First-principles data

CH3C* on Al/Cu-terminated θ-CuAl2(101), 1.41 nm² of surface per periodic cell by optB88-vdW//rev-vdW-DF2 (remark: not checked against measurements; the surface itself rearranges) => mean formation energy per adsorbate (2.8 per nm², against CH4(g) and H2(g)) 2.27 eV, mean formation energy per adsorbate (4.3 per nm², against CH4(g) and H2(g)) 2.27 eV, mean formation energy per adsorbate (5.7 per nm², against CH4(g) and H2(g)) 2.26 eV, mean formation energy per adsorbate (8.5 per nm², against CH4(g) and H2(g)) 2.38 eV, mean formation energy per adsorbate (9.9 per nm², against CH4(g) and H2(g)) 2.49 eV
adlayer of RuCp on Al/Ru-terminated RuAl(110), 1.01 nm² of surface per periodic cell by r²SCAN+rVV10//rev-vdW-DF2 (remark: not checked against measurements; a forced packing, past saturation; the slab's lower magnetic state isn't used) => mean formation energy per adsorbate (4.9 per nm², against Ru(s), CH4(g) and H2(g)) 6.63 eV
atomic nickel adsorbed as a layer on Al-terminated Ni2Al3(10-11), 1.21 nm² of surface per periodic cell by r²SCAN+rVV10//rev-vdW-DF2 (remark: not checked against measurements; at best metastable in rev-vdW-DF2; may include the slab's own magnetism) => mean formation energy per adsorbate (24.0 per nm², against Ni(s)) 0.11 eV
layer of adsorbed CH on the Al/Cu-terminated (001) facet of η2-CuAl (lattice axes ordered b < c < a), 1.23 nm² of surface per periodic cell by r²SCAN+rVV10//rev-vdW-DF2 (remark: not checked against measurements; the surface itself rearranges) => mean formation energy per adsorbate (5.7 per nm², against CH4(g) and H2(g)) 1.58 eV, mean formation energy per adsorbate (8.1 per nm², against CH4(g) and H2(g)) 1.69 eV, mean formation energy per adsorbate (9.7 per nm², against CH4(g) and H2(g)) 1.83 eV, mean formation energy per adsorbate (11.4 per nm², against CH4(g) and H2(g)) 2.12 eV